Simulation summary

DFT-r2SCAN run on orthorhombic Zr₃Ir₂PdIn₂Al (space group Amm2) finished: elastic constant (C44) = 69.5 GPa, elastic constant (C55) = 88.9 GPa, elastic constant (C66) = 86.7 GPa
DFT-r2SCAN run on hexagonal Sc₃Pt₃CuGe₂ (space group P6̄2m) finished: elastic constant (C11) = 261 GPa, elastic constant (C12) = 114 GPa, elastic constant (C13) = 108 GPa, elastic constant (C33) = 218 GPa, elastic constant (C44) = 68.3 GPa
DFT-r2SCAN run on α-calcium zinc phosphate finished: elastic constant (C11) = 122 GPa, elastic constant (C12) = 55.2 GPa, elastic constant (C13) = 42.0 GPa, elastic constant (C22) = 107 GPa, elastic constant (C23) = 50.0 GPa, elastic constant (C33) = 104 GPa
r2SCAN+rVV10 run on Ga2TeS2 (space group Cc) finished: elastic constant (C46) = -2.4 GPa
DFT-r2SCAN run on monoclinic ScTaNb₂C₄ (space group P2/m) finished: elastic constant (C44) = 225 GPa, elastic constant (C55) = 224 GPa, elastic constant (C66) = 208 GPa, elastic constant (C15) = -30.4 GPa, elastic constant (C25) = 28.7 GPa, elastic constant (C35) = -4.2 GPa
DFT-r2SCAN run on orthorhombic Sc₆Co₅Ru (space group Immm) finished: elastic constant (C11) = 190 GPa, elastic constant (C12) = 52.1 GPa, elastic constant (C13) = 75.8 GPa, elastic constant (C22) = 206 GPa, elastic constant (C23) = 51.2 GPa, elastic constant (C33) = 190 GPa
DFT-r2SCAN run on AgAsO3 (space group C2/m) (remark: elastically unstable) finished: elastic constant (C44) = -13.6 GPa, elastic constant (C55) = 27.8 GPa, elastic constant (C66) = 63.1 GPa, elastic constant (C15) = 4.1 GPa, elastic constant (C25) = -10.4 GPa, elastic constant (C35) = -7.6 GPa
DFT-r2SCAN run on monoclinic BaMo₂O₄(PO₄)₂ (space group P2₁/c) finished: elastic constant (C46) = -0.3 GPa
DFT-r2SCAN run on monoclinic La₂Rh₂Au₃ (space group C2/m) finished: elastic constant (C11) = 146 GPa, elastic constant (C12) = 86.5 GPa, elastic constant (C13) = 93.3 GPa, elastic constant (C22) = 128 GPa, elastic constant (C23) = 88.8 GPa, elastic constant (C33) = 125 GPa
DFT-r2SCAN run on monoclinic BaCr₅Se₈ (space group C2/m) finished: elastic constant (C44) = 33.6 GPa, elastic constant (C55) = 33.6 GPa, elastic constant (C66) = 29.9 GPa, elastic constant (C15) = 2.3 GPa, elastic constant (C25) = 8.6 GPa, elastic constant (C35) = 12.1 GPa
DFT-r2SCAN run on trigonal BaY₆Si₃B₆O₂₄F₂ (space group P3m1) finished: elastic constant (C11) = 301 GPa, elastic constant (C12) = 107 GPa, elastic constant (C13) = 84.3 GPa, elastic constant (C33) = 215 GPa, elastic constant (C44) = 51.0 GPa, elastic constant (C14) = -7.3 GPa
DFT-r2SCAN run on Y6MoO12 (space group R-3) finished: elastic constant (C11) = 245 GPa, elastic constant (C12) = 123 GPa, elastic constant (C13) = 97.1 GPa, elastic constant (C33) = 270 GPa, elastic constant (C44) = 77.8 GPa, elastic constant (C14) = -7.4 GPa
r2SCAN+rVV10 run on orthorhombic Sr₄P (space group Fdd2) finished: elastic constant (C11) = 44.2 GPa, elastic constant (C12) = 5.5 GPa, elastic constant (C13) = 8.4 GPa, elastic constant (C22) = 37.2 GPa, elastic constant (C23) = 12.7 GPa, elastic constant (C33) = 32.7 GPa
DFT-r2SCAN run on tetragonal V₂Fe₅SiB₂ (space group P4/mbm) finished: elastic constant (C11) = 530 GPa, elastic constant (C12) = 175 GPa, elastic constant (C13) = 165 GPa, elastic constant (C33) = 556 GPa, elastic constant (C44) = 213 GPa, elastic constant (C66) = 200 GPa
DFT-r2SCAN run on tetragonal Pd₅InAs (space group P4/mmm) finished: elastic constant (C11) = 218 GPa, elastic constant (C12) = 144 GPa, elastic constant (C13) = 122 GPa, elastic constant (C33) = 233 GPa, elastic constant (C44) = 66.1 GPa, elastic constant (C66) = 80.4 GPa
DFT-r2SCAN run on orthorhombic Mn₃C (trimanganese carbide) (space group Cmcm) finished: elastic constant (C44) = 52.4 GPa, elastic constant (C55) = 129 GPa, elastic constant (C66) = 103 GPa
DFT-r2SCAN run on tetragonal MgAu₄Al₃ (space group I4/mmm) finished: elastic constant (C11) = 174 GPa, elastic constant (C12) = 86.2 GPa, elastic constant (C13) = 118 GPa, elastic constant (C33) = 135 GPa, elastic constant (C44) = 34.5 GPa, elastic constant (C66) = 6.8 GPa
DFT-r2SCAN run on rhombohedral Co₃Ni (space group R3̄m) finished: elastic constant (C11) = 408 GPa, elastic constant (C12) = 144 GPa, elastic constant (C13) = 112 GPa, elastic constant (C33) = 424 GPa, elastic constant (C44) = 76.7 GPa, elastic constant (C14) = 40.0 GPa
DFT-r2SCAN run on rhombohedral SrBi₂HfO₆ (space group R3) (remark: elastically unstable) finished: elastic constant (C11) = 109 GPa, elastic constant (C12) = 106 GPa, elastic constant (C13) = 30.4 GPa, elastic constant (C33) = 79.8 GPa, elastic constant (C44) = 20.5 GPa, elastic constant (C14) = 1.1 GPa
DFT-r2SCAN run on monoclinic LiGeTaO₅ (space group P2₁/c) finished: elastic constant (C46) = 4.4 GPa
r2SCAN+U run on triclinic Ba₈Fe₈O₂₁ (space group P1) finished: elastic constant (C45) = 1.2 GPa, elastic constant (C46) = 0.5 GPa, elastic constant (C56) = -18.9 GPa
r2SCAN+U run on monoclinic MgFeF₅ (space group P2₁/c) finished: elastic constant (C44) = 34.9 GPa, elastic constant (C55) = 31.2 GPa, elastic constant (C66) = 80.1 GPa, elastic constant (C15) = -2.2 GPa, elastic constant (C25) = 4.0 GPa, elastic constant (C35) = -14.1 GPa
DFT-r2SCAN run on RhAgZn2 (space group P4/mmm) finished: elastic constant (C11) = 223 GPa, elastic constant (C12) = 108 GPa, elastic constant (C13) = 133 GPa, elastic constant (C33) = 179 GPa, elastic constant (C44) = 88.6 GPa, elastic constant (C66) = 76.2 GPa
r2SCAN+rVV10 run on orthorhombic BaGdCuTe₃ (space group Cmcm) finished: elastic constant (C44) = 7.2 GPa, elastic constant (C55) = 24.3 GPa, elastic constant (C66) = 35.2 GPa
r2SCAN+U run on triclinic Cu₂Fe₅(PO₄)₆ (space group P1̄) finished: elastic constant (C44) = 57.0 GPa, elastic constant (C55) = 55.3 GPa, elastic constant (C66) = 56.8 GPa, elastic constant (C14) = -8.2 GPa, elastic constant (C15) = -10.2 GPa, elastic constant (C16) = 5.6 GPa
r2SCAN+rVV10 run on triclinic C₁₁H₁₁ClN₂Sn (space group P1̄) finished: elastic constant (C45) = -3.2 GPa, elastic constant (C46) = 1.8 GPa, elastic constant (C56) = -1.1 GPa
DFT-r2SCAN run on monoclinic KInP₂S₇ (space group C2) finished: elastic constant (C11) = 65.3 GPa, elastic constant (C12) = 15.8 GPa, elastic constant (C13) = 7.8 GPa, elastic constant (C22) = 45.2 GPa, elastic constant (C23) = 6.8 GPa, elastic constant (C33) = 22.4 GPa
r2SCAN+rVV10 run on monoclinic Mg₃Te₂Se (space group Cc) finished: elastic constant (C44) = 12.5 GPa, elastic constant (C55) = 12.4 GPa, elastic constant (C66) = 16.7 GPa, elastic constant (C15) = 6.1 GPa, elastic constant (C25) = -5.9 GPa, elastic constant (C35) = 0.0 GPa
DFT-r2SCAN run on rhombohedral PdRhF₆ (space group R3̄) finished: elastic constant (C15) = -2.2 GPa
r2SCAN+rVV10 run on monoclinic AuSiTe (space group C2/m) finished: elastic constant (C11) = 120 GPa, elastic constant (C12) = 34.0 GPa, elastic constant (C13) = 36.2 GPa, elastic constant (C22) = 82.1 GPa, elastic constant (C23) = 6.8 GPa, elastic constant (C33) = 40.1 GPa
DFT-r2SCAN run on triclinic Na₄PuO₄(OH)₃·2H₂O (space group P1̄) finished: elastic constant (C44) = 13.4 GPa, elastic constant (C55) = 21.7 GPa, elastic constant (C66) = 8.7 GPa, elastic constant (C14) = -2.2 GPa, elastic constant (C15) = 3.2 GPa, elastic constant (C16) = -0.2 GPa
r2SCAN+rVV10 run on C20H28N6O6 (space group P-1) finished: elastic constant (C44) = 11.8 GPa, elastic constant (C55) = 15.0 GPa, elastic constant (C66) = 5.3 GPa, elastic constant (C14) = -8.2 GPa, elastic constant (C15) = 7.5 GPa, elastic constant (C16) = -3.7 GPa